Calculated properties

Co₄Rh₅Zn (P4/mmm) (+2% [100] uniaxial strain) was studied in DFT (r2SCAN), where its net spin moment equals 1.23 Bohr magnetons per atom.

Within DFT (r2SCAN), Mn₂Ru₃Pt₂Ni₃ (P4/mmm) (remark: doubtful) is found to have a net spin moment of 1.03 Bohr magnetons per atom.

MgV2O5 (Cmcm) (-1.2% uniaxial strain along [001]) was studied in vdW-DF-cx, where its net spin moment equals 0.25 Bohr magnetons per atom.

Cs2ReF6 (P-3m1) was studied in TASK, where its net spin moment equals 0.33 Bohr magnetons per atom.

Within DFT (r2SCAN), LaIrCoO₆ (P312) (at 2 GPa) is found to have a net spin moment of 0.33 Bohr magnetons per atom.

Within DFT (r2SCAN), RuCu₃Ni₅ (I4̄m2) is found to have a net spin moment of 0.65 Bohr magnetons per atom.

Within hybrid DFT (HSE06), Mn₃Sn (Fm3̄m) (-4.5% [001] uniaxial strain) (remark: not the ground state) is found to have a net spin moment of 3.10 Bohr magnetons per atom.

FeCoB2 (Amm2) (+2% biaxial strain in the (100) plane) was studied in optB86b-vdW, where its net spin moment equals 0.21 Bohr magnetons per atom.

Within DFT (r2SCAN), Fe5Pt4Ni (Pmmm) (+3.6% biaxial strain in the (001) plane) is found to have a net spin moment of 1.82 Bohr magnetons per atom.

Within DFT (r2SCAN), Co₃Fe₂Ni₂ (Imm2) (at 15 GPa) is found to have a net spin moment of 1.68 Bohr magnetons per atom.

Within DFT (PBEsol), NdIrAs (I4₁md) is found to have a net spin moment of 1.05 Bohr magnetons per atom.

Within hybrid DFT (HSE06), Ca₂MgCo₂ (Immm) (fixed Ca₂MgRh₂ cell) is found to have a net spin moment of 0.65 Bohr magnetons per atom.